Simulation summary

| compound | system | theory | remark | result |
|---|---|---|---|---|
| aqueous YCl2(H2O)-OY(OH)2(H2O) + F⁻ reaction (Y–O cleavage, Y2O3 cluster model) | 3 additional explicit water molecules, 1 M etchant, alternative to the lowest pathway found, incoming group binds to the metal first | ωB97M-V/C-PCM//B3LYP-D4 | this method missed its lab check; the metal has fewer neighbors than in many solids, so may react far more easily than its film; the metal may hold too few waters; ωB97M-V's barriers on metals are below measured ones; forms with a further bridge, which can be much lower, were left out | Gibbs energy barrier at 25 °C (largest rise from the reactants or any minimum reached first) 70.9 kJ/mol |
| 4H-silicon carbide | vacancy–vacancy defect pair (V_C–V_C), 4H polytype, charge +1, spin 1/2, on the hexagonal site of C and the quasi-cubic site of C, about Cs symmetry, nucleus: C with 4 Si at 1.86 to 1.90 Å, 1.86 Å from the atom with the most spin, mean of 2 alike | r2SCAN on HSE06 geometries | - | net spin on the atom (in its Voronoi cell) 0.056 electrons |
| gaseous SnMe2(OMe)2 | name: dimethoxodimethyltin | binary-encounter-Bethe (BEB) theory on Hartree-Fock orbitals with an ωB97M-V threshold | not checked against measurements | peak total electron-impact ionization cross section 17.8 Å²; electron energy at the peak of the ionization cross section 78 eV |
| a-Al2O3/a-InGaZnO4 stack | O atom (bonded to 1 Al at 1.82 Å and 2 Ga at 1.84 to 1.89 Å; 0.3 Å into the amorphous InGaZnO4 from the interface) in a stack | DFT-HSE06 | one small model of the interface | intrinsic-atomic-orbital (IAO) charge of O (ground state) -0.82 e |
| Si(100)-(2×1) with every dimer capped by one OH and one H, the OH groups aligned on one side of the row | C atom (in C6H19N3Sn; bonded to 3 H and N; one of 6 alike) of reacted Sn(NMe2)4 (split into C6H19N3Sn (with H from the slab, on Si) and C2H6N (on Si)), at a coverage of 0.85/nm² | HSE06 ΔSCF on r2SCAN+rVV10 geometries | its lab check passed, but had no case like this; other products may be lower | core-level C 1s binding energy (from the vacuum level of the adsorbate-free surface, calibrated to one measured line) 290.57 eV |
| the gas-phase dissociative electron attachment e⁻ + Te(OH)(OMe) → Te(OMe) + OH⁻ | - | ωB97M-V//ωB97X-D3(BJ) | not checked against measurements | thermochemical threshold energy at 0 K 1.12 eV |
| amorphous In-Ga-Zn-O (In:Ga:Zn = 1:4:1) | O atom (bonded to 2 Ga and 1 Zn; 2.85 Å from the defect) at an O vacancy holding two H (charge 0; as two H on metals; the missing O was bonded to 3 Ga; nearest metals Ga at 1.8 Å, Ga at 2.0 Å, Ga at 2.4 Å, Ga at 2.8 Å and Zn at 3.2 Å) | LAK on r2SCAN geometries | such values missed their lab check; a learned potential made the glass | quadrupole coupling C_Q of ¹⁷O 4.83 MHz |
| solid Al2(C4H7O2)2(Et)4 (C4H7O2 has SMILES CC(=O)C(C)[O-]) | molecular solid with P-1 symmetry, 2-formula-unit primitive cell, idealized ordered version of a disordered crystal | rev-vdW-DF2 | - | mean Al-O bond length 1.980 Å; mean Al-C bond length 1.995 Å; shortest intermolecular O-H contact 2.45 Å; shortest intermolecular H-H contact 2.16 Å; shortest intermolecular C-H contact 2.74 Å |
| dissociative ionization of gaseous PH by electron impact to give P + H⁺ + 2 e⁻ | - | PBE0-D3(BJ)//ωB97X-D3(BJ) | not checked against measurements | thermochemical threshold energy at 0 K 16.70 eV |
| fluorine interstitial (F_i) in a-In-Ga-Zn-O with In:Ga:Zn = 2:1:1 | fluoride site in the -1 state, F bound to 2 In (2.14, 2.22 Å), E_F at the CB edge, ref. ½F2 | DD-PBE0 | a learned potential made the glass; not checked against measurements; one site in one model | formation energy (charge -1) -3.61 eV |
| a-WO3 with 4.1 OH/nm² (W native oxide model) | reaction Ru(cymene)(chd) → Ru(cymene)* + chd (Ru(cymene)(chd) = (1,3-cyclohexadiene)(p-cymene)ruthenium), cell footprint 1.46 nm² | optB88-vdW//r2SCAN+rVV10 | not checked against measurements; one patch of a glass that a learned potential made | reaction energy (from the separated reactants to the separated products) -0.02 eV |
| SiMe3(NHSiMe3) adsorbed on fluorinated α-Al2O3(0001), with 15.3 bridging F per nm² | coverage 0.73 per nm², intact | RPBE-D3//r2SCAN+rVV10 | not checked against measurements | adsorption energy (negative if bound) -0.51 eV |